Computed values

When an ordered monolayer of the carboxylic acid C7H5F9O2 (R-COOH → RCOO* + ½ H2, R = 1H,1H,2H,2H-perfluorohexyl) on clean Mo(110) (3.58 × 10¹⁴ molecules/cm², 1 per cell) is calculated with rev-vdW-DF2 (remark: this kind of calculation missed its lab check; such tilts were far too large; a carboxylate has bent over, and binds through its carbon too), the tail tilt angle θ from the surface normal is 35 °.
We ran transition-state theory on HSE06-D3(BJ)//r2SCAN+rVV10 on the reaction H2O(g) → OH* + H* (dissociative adsorption; OH goes to the In atom and H to the P atom) at two top atoms that face each other across a trough (bare In and bare P) on pristine (110) facet of InP (slab area 1.47 nm² per cell) (remark: r2SCAN+rVV10 missed its lab check on barriers) and found that its lg(r/s⁻¹) per vacant site for reaction from the gas phase at 400 °C and 1 Torr is 2.6, its lg(r/s⁻¹) per vacant site for reaction from the gas phase at 550 °C and 1 Torr is 2.7, its lg(r/s⁻¹) per vacant site for reaction from the gas phase at 700 °C and 1 Torr is 2.7, its common logarithm of the rate coefficient in s⁻¹ for reaction from the adsorbed state at T = 400 °C is 6.6, its common logarithm of the rate coefficient in s⁻¹ for reaction from the adsorbed state at T = 550 °C is 7.7 and its common logarithm of the rate coefficient in s⁻¹ for reaction from the adsorbed state at T = 700 °C is 8.6.
When the reaction SiH(OH)(SiH$_{2}$)$_{5}$ + HF$_{2}$⁻ in water that cleaves the ring Si-Si bond SiH(OH)-SiH$_{2}$ (cluster model of amorphous silicon) (explicit solvation by 3 further H2O, 1 mol dm⁻³ etchant, by an associative mechanism) is calculated with r2SCAN-D4/SMD//B3LYP-D4 (remark: this method missed its lab check), the product-complex free energy at 25 °C, referenced to the free reactants is -87.5 kJ mol⁻¹.
When an O atom (bonded to 2 Ga and 1 Zn; to 2 Ga and 2 Zn without the defect; 3.47 Å from the defect) at interstitial H (charge +1; as a hydroxyl; nearest metals Ga at 2.4 Å, Zn at 2.6 Å, Zn at 2.9 Å, Ga at 3.2 Å and Zn at 3.2 Å) in gallium zinc oxide (amorphous, 1 Ga per 1 Zn) is calculated with HSE06 on r2SCAN geometries (remark: such values missed their lab check; a learned potential made the glass; includes a lasting rearrangement of the glass), the ¹⁷O QCC (C_Q) is 5.02 MHz.
We ran HSE06 on r2SCAN geometries on an O atom (bonded to 1 In, 2 Ga and 1 Zn; to 2 Ga and 1 Zn without the defect; 3.16 Å from the defect) at an O vacancy with one H 3.1 Å away (charge -1; as H on metal; the missing O was bonded to 3 Ga; the metals nearest to the vacant site are Ga at 1.6 Å, Ga at 2.3 Å, Ga at 2.6 Å, Ga at 3.0 Å and Zn at 3.2 Å) in a-InGaZnO (In:Ga:Zn = 1:4:1) (remark: such values missed their lab check; a learned potential made the glass; it may ionize in a larger cell; metals trap two of the electrons, and in HSE06 such forms are almost never as stable as charge +1; includes a lasting rearrangement of the glass) and found that its ¹⁷O QCC (C_Q) is -4.28 MHz.
We ran rev-vdW-DF2 on the reaction CH3CCHC* → CH2CCHC* + H* on Al/Ru-terminated RuAl(110) (remark: this method missed its lab check) and found that its activation energy from the adsorbed reactant is 0.34 eV.
When Hf-site Sb in ordered Hf$_{0.5}$Zr$_{0.5}$O$_{2}$ in Pc (total magnetization (μB): 1 for q = -2, 0 for q = -3, metastable minimum for q = -2) is calculated with r2SCAN + one-dimensional multiphonon theory with HSE06 coupling (remark: one charge is never the lowest (negative U); the same atoms are lower as another defect; such values missed their lab check badly, and real capture can be far faster), the direct nonradiative multiphonon electron capture cross section at room temperature, initial charge state -2 is 2.6e-19 cm².
When Mg on Hf's site next to Ti on Hf's site in monoclinic HfO2 in P21/c (charge -1, spin 1/2, about C1 symmetry, nucleus: O with 2 Hf at 2.01 to 2.02 Å and 1 Mg at 2.09 Å, 2.7 Å from the atom with the most spin) is calculated with PBEsol on HSE06 geometries (remark: this charge is never the stable one), the Fermi contact hyperfine coupling a$_{iso}$ of ¹⁷O is -6.77 MHz, the A$_{dip}$(¹⁷O) (A∥ = A$_{iso}$ + 2A_dip) is -15.0 MHz, the eQV_zz/h at the ¹⁷O nucleus is 1.61 MHz and the spin density integrated over the atom's Voronoi cell is 0.097 electrons.
When the reaction O-H* + O-SnMe(NMe2)2* → (O)2SnMe(NMe2)* + HNMe2 (later ligand exchange; following O-H* + SnMe(NMe2)3 → O-SnMe(NMe2)2* + HNMe2; the grafted Sn is bonded to one O of the surface) on amorphous SiO2 with 4.1 OH per nm² (1.45 nm² cell) is calculated with RPBE//r2SCAN+rVV10 (remark: not checked against measurements; one patch of a glass that a learned potential made), the reaction energy ΔE with the products at infinite separation is -0.12 eV, the reaction energy to separated products at the most favourable site found is -0.21 eV, the ΔE$_{rxn}$ to the adsorbed products, prior to product desorption is -0.36 eV and the gaseous product desorption energy is 0.23 eV.
We ran r²SCAN on Ru on Si's site in 4H-SiC in P63mc (on the hexagonal site of Si, net spin 1 μB at charge +1 and 0 μB at charge 0) (remark: such values missed their lab check) and found that its emission linewidth at 0 K for electron capture by the +1 charge state is 0.34 eV.
When Al,Y-codoped polar orthorhombic (Pca2_1) HfO$_{2}$ with Al on 3.12% and Y on 3.12% of the cation sites and compensating vacancies on 1.56% of the O sites (fully relaxed Hf$_{30}$AlYO$_{63}$ supercell, one special quasi-random structure) is calculated with HSE06 (remark: not checked against measurements), the bulk modulus K (VRH) is 200 GPa and the G$_{VRH}$ is 105 GPa.
When an unsupported 1.19-nm-thick nanosheet with (0001) faces, made of Co in P6$_{3}$/mmc (slab of 6 atomic layers, ordered H adlayer (9.6 atoms/nm²) on the top surface, 300 K, transport along [1$\bar{1}$00]) is calculated with PBEsol (remark: not checked against measurements; for the clean film: a lower magnetic state may have been missed), the G$_{bal}$/G$_{bal}$,clean along the same crystal direction is 0.942.
When O-site F next to Zr-site Si in baddeleyite (ZrO$_{2}$) (charge state -1, at the O site coordinated by 4 Zr at 2.15–2.27 Å) is calculated with r²SCAN, the net Bader charge of one oxygen atom located 2.2 Å from the centre of the defect is -1.46 e, the mean Bader charge on 2 O atoms at 2.5 Å from the defect centre is -1.30 e, the net Bader charge of one oxygen atom located 2.6 Å from the centre of the defect is -1.47 e, the net Bader charge of one zirconium atom located 2.9 Å from the centre of the defect is 2.68 e, the net Bader charge of one zirconium atom located 3.0 Å from the centre of the defect is 2.67 e and the net Bader charge of one oxygen atom located 3.0 Å from the centre of the defect is -1.45 e.
When AlI$_{3}$* → AlI$_{2}$* + I* on the Al-terminated Al$_{3}$Ta(110) surface with 8.6 CH$_{3}$O/nm² preadsorbed (cell cross-section 1.4 nm^2) is calculated with rev-vdW-DF2 (remark: this method missed its lab check on clean surfaces' barriers; an adsorbed state may be short-lived; the layer has a lower arrangement that the search missed; the surface itself rearranges; only an estimate, as no saddle converged), the activation energy from the adsorbed reactant is 0.85 eV.
When thermal ALD of Ru on Ru(10$\bar{1}$1) using Ru(DMPD)2 and NH$_{3}$ (doses: 10 Pa for 2 s then 100 Pa for 10 s, with 5 s purges, dmpd: 2,4-dimethylpentadienyl) is calculated with a mean-field microkinetic model on rev-vdW-DF2 (worse than guessing on published processes) (remark: this model missed its lab check; the model has no sink for the precursor's carbon, so any that stays limits growth; no growth of Ru, with solid C favoured; that may be false, as this functional puts deposition too far uphill), the net Ru loading per cycle at T = 100 °C is 0.00 atoms/nm² and the net Ru loading per cycle at T = 200 °C is 0.00 atoms/nm².
We ran r2SCAN+rVV10 on a C atom (bonded to 3 H and C; one of 4 alike) of intact adsorbed SiH3(NiPr2) on clean W(110) (surface concentration Γ = 0.88 nm⁻²) (remark: partly dissociated, with a bond stretched by over 18%; at best metastable, as a reacted form is lower) and found that its C-H bond distance is 1.09 angstrom, its bonded C–C distance is 1.53 angstrom and its height above the topmost non-hydrogen atom of the adsorbate-free surface is 5.0 angstrom.
We ran LAK on r2SCAN geometries on an O atom (bonded to 2 In and 2 Zn; 3.44 Å from the defect) at an O vacancy (charge +2; the missing O was bonded to 1 In and 3 Zn; nearest metals Zn at 1.8 Å, Zn at 2.0 Å, Zn at 2.2 Å, In at 2.4 Å and Ga at 3.5 Å) in a-InGaZnO (In:Ga:Zn = 1:1:4) (remark: such values missed their lab check; a learned potential made the glass) and found that its ¹⁷O QCC (C_Q) is -1.75 MHz.
When the N primary knock-on atom (PKA) in BN in F$\bar{4}$3m (PKA coordinated by 4 B, 184-atom supercell, 0 K, recoil direction [-0.2 -1 -0.57], 29° from the direction to a bonded neighbor, impact parameter 0.8 Å with the B atom 1.4 Å ahead, single trajectory, PKA energy 35.7 eV) is calculated with r²SCAN (remark: not checked against measurements), the trajectory's peak potential energy above that of the defect-free crystal is 29.70 eV.
When the Ga vacancy next to a H interstitial defect in zincblende GaSb (charge -2, atom: Ga with 4 Sb at 2.63 to 2.69 Å, 4.2 Å from the defect) is calculated with HSE06 ΔSCF on r2SCAN geometries (remark: such values missed their lab check, which had only other elements; one k-point can split like atoms by about 0.3 eV), the Ga 2p XPS chemical shift relative to the defect-free host is -0.52 eV.
We ran r2SCAN ΔSCF on r2SCAN+rVV10 geometries on an I atom (in H2ISi; bonded to Si, and to La of the surface) of reacted SiH2I2 (split into H2ISi (on La and O) and I (on La)) on pristine hexagonal La$_{2}$O$_{3}$(0001) (surface concentration Γ = 0.83 nm⁻²) (remark: not checked against measurements; other products may be lower; a little less sure, as it converged slowly) and found that its chemical shift ΔE$_{b}$ of the iodine 3d5/2 binding energy relative to iodine bonded to silicon in SiH$_{2}$I$_{2}$ vapour is -1.51 eV and its final-state relaxation contribution to the I 3d5/2 chemical shift from iodine bonded to silicon in the free SiH$_{2}$I$_{2}$ molecule is -1.02 eV.
When the Mn–Mn solute pair (both atoms on Cu lattice sites) in Cu in Fm$\bar{3}$m (108-site cell, d = 4.39 Å (sites 4.37 Å apart), 2 host neighbours in common, FM-aligned moments) is calculated with r²SCAN (remark: this method missed its lab check on indium's pairs in Cu and Ag), the E$_{bind}$ (> 0 attractive, < 0 repulsive) is 0.018 eV.
We ran r2SCAN+rVV10 on a free-standing slab model of the anatase (I41/amd) TiO$_{2}$ (101) surface containing 4 cation layers (2×1 cell, on both faces each of 1 O replaced by 2 Cl, 39 Å² cell) (remark: not checked against measurements) and found that its mean bond distance for surface chlorine with 1 nearest-neighbour cation is 2.22 angstrom, its ⟨q$_{Bader}$⟩ for surface Cl coordinated by 1 cation is -0.52 e, its mean cation–Cl bond length for 2-coordinate Cl at the surface is 2.47 angstrom, its ⟨q$_{Bader}$⟩ of surface Cl_2c is -0.58 e, its mean cation–O bond length for 2-coordinate O at the surface is 1.81 angstrom and its ⟨q$_{Bader}$⟩ of surface O_2c is -1.00 e.
We ran HSE06-D3(BJ)//r2SCAN+rVV10 on the etch step Br2(g) → Br (on a further Si) + Br (on a further Si), with the surface's Si-Si parted, and Si-H formed (the first reaction of Br2 near the Ge-Si back bond of (*Si)GeBr3) on Si(111):H (1 H per top Si) (supercell cross-section 1.15 nm²) (remark: not checked against measurements) and found that its adsorption energy E$_{ads}$ before reaction (negative = exothermic) is -0.46 eV and its reaction energy ΔE$_{r}$ (product relative to isolated reactants) is -0.08 eV.
When Fe on Ga's site next to interstitial H in beta-Ga2O3 in C2/m (on the Ga site with 6 O neighbours at a mean 2.00 Å, net spin 5 μB at charge +1 and 4 μB at charge 0, in a metastable form at charge +1) is calculated with r²SCAN (remark: such values missed their lab check), the relaxation energy in charge state +1, from the equilibrium geometry of charge state 0 is 0.88 eV, the Huang–Rhys factor in charge state +1, starting from the geometry of charge state 0 is 18, the 1D effective phonon energy ħΩ, charge +1, +1/0 CCD is 42 meV and the 1D effective phonon energy ħΩ, charge 0, +1/0 CCD is 38 meV.
When O-site Se in alpha-MoO$_{3}$ (Wyckoff 4c, CN = 1 (Mo), d$_{avg}$ = 1.67 Å, μ$_{i}$ = μ$_{i}$(elemental phase)) is calculated with r2SCAN+rVV10 with HSE06 band edges (remark: not checked against measurements), the formation energy (E$_{F}$ = E$_{g}$/2) is 2.50 eV and the favoured charge state with the Fermi energy at the middle of the band gap is 4 e.
We ran r²SCAN on an O atom (bonded to 3 Ga at 1.89 to 2.04 Å) in gallium zinc oxide (amorphous, 5 Ga per 1 Zn) (quenched, defect-free, sample ID 7) (remark: such values missed their lab check; a learned potential made the glass) and found that its ¹⁷O QCC (C_Q) is 6.21 MHz and its asymmetry η$_{Q}$ of the quadrupole coupling tensor is 0.46.
When Al-site Bi in α-Al$_{2}$O$_{3}$ (charge -1, spin 1/2, about C3 symmetry, nucleus: Al with 6 O at 1.91 to 1.93 Å, 3.12 Å from the atom with the most spin) is calculated with DD-PBE0 on HSE06 geometries (remark: the isotropic part lacks core polarization), the ²⁷Al isotropic hyperfine coupling constant is -5.29 MHz and the ²⁷Al dipolar hyperfine coupling b (A$_{∥}$ = a$_{iso}$ + 2b) is 0.48 MHz.
When the reaction Ir(EtCp)(chd)* → Ir(EtCp)* + chd* on Ir(100) (chd: 1,3-cyclohexadiene) is calculated with harmonic transition-state theory on RPBE//rev-vdW-DF2 (remark: an adsorbed state has a lower form, perhaps behind a barrier; a much lower path may exist; DFT didn't follow the whole path), the log10 of the forward rate constant in s⁻¹ at 200 °C is -25.7, the log10 of the forward rate constant in s⁻¹ at 300 °C is -19.0 and the log10 of the forward rate constant in s⁻¹ at 400 °C is -14.4.
When Zr-site Ca in ZrN in Fm$\bar{3}$m (element-rich limits at μ$_{i}$ = μ$_{i}$(pure element) or where a vacancy formation energy reaches zero, other compounds neglected) is calculated with RPBE on r2SCAN geometries (remark: not checked against measurements), the heat of solution of bulk calcium at the Zr-rich limit is 0.50 eV and the heat of solution of bulk calcium at the N-rich limit is -1.47 eV.
We ran detailed balance with unit sticking on optB88-vdW//rev-vdW-DF2 on adsorbed AlHCl$_{2}$ on θ-CuAl$_{2}$(101) with mixed Al/Cu termination (remark: the same calculation in rev-vdW-DF2 missed its lab check on binding energies) and found that its desorption rate constant at 200 °C, log10(k/s⁻¹) is 2.3, its desorption rate constant at 300 °C, log10(k/s⁻¹) is 4.8 and its desorption rate constant at 400 °C, log10(k/s⁻¹) is 6.5.
When gaseous Hf(NMe2)3(O2CH) (name: tris(dimethylamido)(formato)hafnium) is calculated with G0W0@ωB97X-D3(BJ)//ωB97X-D3(BJ) (remark: not checked against measurements), the negative of the energy of occupied level 7 relative to vacuum, counted from the highest, degenerate levels grouped is 12.8 eV, the negative of the energy of occupied level 8 relative to vacuum, counted from the highest, degenerate levels grouped is 13.1 eV, the negative of the energy of occupied level 9 relative to vacuum, counted from the highest, degenerate levels grouped is 13.6 eV, the negative of the energy of occupied level 10 relative to vacuum, counted from the highest, degenerate levels grouped is 13.8 eV, the negative of the energy of occupied level 11 relative to vacuum, counted from the highest, degenerate levels grouped is 14.7 eV and the negative of the energy of occupied level 12 relative to vacuum, counted from the highest, degenerate levels grouped is 15.1 eV.
When substitutional lithium on an ruthenium site in a-Ru$_{37}$Ta$_{37}$N$_{26}$ (site average) is calculated with r²SCAN (remark: not checked against measurements; a learned potential made the glass; only 1 site gave a value; sites were chosen for an easy hop of the host's atom), the defect-pair binding energy with a neighbouring V_Ru (positive: attractive, negative: repulsive) is 0.39 eV.